DFT results

r²SCAN run on RbSm2CuS4 (Cmcm, #63) finished: S 3p-band center vs. VBM (occupied states) = -2.80 eV
r2SCAN+rVV10 run on KPbRhCl6 (P-31c, #163) finished: Rh 4d-band center vs. VBM (occupied states) = -2.24 eV, number of electrons in occupied 3p states per Cl atom = 5.4, Cl 3p-band center vs. VBM (occupied states) = -2.64 eV
r2SCAN+U run on KNaUBr6 (P-31c) finished: Br 4p-band center vs. VBM (occupied states) = -1.70 eV
r²SCAN run on Ag2PbGeS4 (Ama2) finished: Ge 4s-band center vs. VBM (occupied states) = -10.58 eV, number of electrons in occupied 4p states per Ge atom = 2.2, number of electrons in occupied 3p states per S atom = 4.7, S 3p-band center vs. VBM (occupied states) = -3.03 eV
r2SCAN+rVV10 run on K3TlIn2I6 (C2/m, #12) finished: In 5s-band center vs. VBM (occupied states) = -2.55 eV, number of electrons in occupied 5p states per In atom = 0.9, number of electrons in occupied 5p states per I atom = 5.5, I 5p-band center vs. VBM (occupied states) = -1.77 eV
r2SCAN+rVV10 run on RbLi2SbS4 (I-42m, #121) finished: S 3p-band center vs. VBM (occupied states) = -1.36 eV
r2SCAN+rVV10 run on BaGa2Te4 (Cccm, #66) finished: Te 5s-band center vs. VBM (occupied states) = -10.29 eV, number of electrons in occupied 5p states per Te atom = 4.5, Te 5p-band center vs. VBM (occupied states) = -1.72 eV
r2SCAN+rVV10 run on CsCeAuTe3 (Cmcm, #63) finished: Au 5d-band center vs. VBM (occupied states) = -3.91 eV, number of electrons in occupied 5s states per Te atom = 1.7, Te 5s-band center vs. VBM (occupied states) = -10.67 eV, number of electrons in occupied 5p states per Te atom = 4.5, Te 5p-band center vs. VBM (occupied states) = -2.01 eV
r2SCAN+U run on NaMnNpBr6 (P-31c, #163) finished: Br 4p-band center vs. VBM (occupied states) = -2.41 eV
r2SCAN+rVV10 run on Cs2ZnSiS4 (Fddd) finished: S 3p-band center vs. VBM (occupied states) = -1.83 eV
r²SCAN run on CuIn3P2S2 (P-4m2, #115) finished: P 3p-band center vs. VBM (occupied states) = -3.32 eV, number of electrons in occupied 3p states per S atom = 4.8, S 3p-band center vs. VBM (occupied states) = -3.85 eV
r2SCAN+rVV10 run on FrLaZnTe3 (Cmcm) finished: Te 5s-band center vs. VBM (occupied states) = -10.15 eV, number of electrons in occupied 5p states per Te atom = 4.8, Te 5p-band center vs. VBM (occupied states) = -1.49 eV
r2SCAN+rVV10 run on KNpCl6 (R-3, #148) finished: Cl 3p-band center vs. VBM (occupied states) = -2.03 eV
r2SCAN+rVV10 run on TlCuHgBr4 (P2_1/m, #11) finished: Hg 5d-band center vs. VBM (occupied states) = -6.36 eV, number of electrons in occupied 4p states per Br atom = 5.5, Br 4p-band center vs. VBM (occupied states) = -2.30 eV
r²SCAN run on Cu2MnGeTe2S2 (C2) finished: S 3p-band center vs. VBM (occupied states) = -4.28 eV
r2SCAN+rVV10 run on LiBaLaS3 (Pnma, #62) finished: S 3p-band center vs. VBM (occupied states) = -1.48 eV
r2SCAN+rVV10 run on Tl3Fe2Se4 (C2/m, #12) finished: Se 4p-band center vs. VBM (occupied states) = -2.74 eV
r2SCAN+rVV10 run on BaHgUBr6 (P-31c, #163) finished: U 5f-band center vs. VBM (occupied states) = -1.18 eV, number of electrons in occupied 4p states per Br atom = 5.4, Br 4p-band center vs. VBM (occupied states) = -3.01 eV
r2SCAN+rVV10 run on MnGa2TeSe3 (P1, #1) finished: Te 5s-band center vs. VBM (occupied states) = -10.65 eV, number of electrons in occupied 5p states per Te atom = 4.4, Te 5p-band center vs. VBM (occupied states) = -2.07 eV, number of electrons in occupied 4p states per Se atom = 4.6, Se 4p-band center vs. VBM (occupied states) = -2.64 eV
r2SCAN+rVV10 run on RbAcMgSe3 (P2_1/m, #11) finished: Se 4p-band center vs. VBM (occupied states) = -1.16 eV
r2SCAN+rVV10 run on K2TlInCl4 (P2/m, #10) finished: In 5s-band center vs. VBM (occupied states) = -1.90 eV, number of electrons in occupied 5p states per In atom = 0.8, number of electrons in occupied 3p states per Cl atom = 5.6, Cl 3p-band center vs. VBM (occupied states) = -2.21 eV
r2SCAN+rVV10 run on KMgInCl6 (P-31c, #163) finished: Cl 3p-band center vs. VBM (occupied states) = -1.06 eV
r2SCAN+rVV10 run on Tl8SI3Cl3 (R-3m, #166) finished: I 5p-band center vs. VBM (occupied states) = -1.83 eV, number of electrons in occupied 3p states per Cl atom = 5.4, Cl 3p-band center vs. VBM (occupied states) = -2.83 eV
r2SCAN+rVV10 run on KTl3Br6 (P21/c) finished: Br 4p-band center vs. VBM (occupied states) = -1.43 eV
r2SCAN+rVV10 run on CaAu2GeSe4 (I222, #23) finished: Se 4p-band center vs. VBM (occupied states) = -3.02 eV
r2SCAN+rVV10 run on HgGe2S4 (I4/m) finished: S 3p-band center vs. VBM (occupied states) = -2.82 eV
r2SCAN+rVV10 run on LaAgSnTe3 (Cmcm, #63) finished: Sn 5s-band center vs. VBM (occupied states) = -6.14 eV, number of electrons in occupied 5p states per Sn atom = 1.7, number of electrons in occupied 5s states per Te atom = 1.8, Te 5s-band center vs. VBM (occupied states) = -10.80 eV, number of electrons in occupied 5p states per Te atom = 4.5, Te 5p-band center vs. VBM (occupied states) = -2.18 eV
r2SCAN+rVV10 run on TlBa2SbS5 (Cmc2_1, #36) finished: Sb 5s-band center vs. VBM (occupied states) = -7.91 eV, number of electrons in occupied 5p states per Sb atom = 2.3, number of electrons in occupied 3p states per S atom = 4.9, S 3p-band center vs. VBM (occupied states) = -2.26 eV
r2SCAN+rVV10 run on Cs2ThTe3 (C2/m, #12) finished: Te 5s-band center vs. VBM (occupied states) = -9.60 eV, number of electrons in occupied 5p states per Te atom = 4.8, Te 5p-band center vs. VBM (occupied states) = -1.01 eV
r2SCAN+rVV10 run on BaAgCmSe3 (Cmcm) finished: centre of the filled Cm 5f band with respect to the valence band maximum = -2.83 eV, number of electrons in occupied 4p states per Se atom = 4.9, Se 4p-band center vs. VBM (occupied states) = -2.13 eV
r²SCAN run on CuSnAsSe3 (P2_1/m, #11) finished: As 4s-band center vs. VBM (occupied states) = -10.70 eV, number of electrons in occupied 4p states per As atom = 2.8, number of electrons in occupied 4p states per Se atom = 4.5, Se 4p-band center vs. VBM (occupied states) = -3.22 eV
r2SCAN+rVV10 run on Ra3MnThS6 (R-3c, #167) finished: S 3p-band center vs. VBM (occupied states) = -2.24 eV